compound & method & calculated band-gap energy [eV] & observed \\
\hline
orthorhombic Ru$_{2}$Si$_{3}$ & DFT (r2SCAN) & 0.66 & band gap = 1.08 eV (orthorhombic, single crystal, from intrinsic-region resistivity, electrical resistivity) \\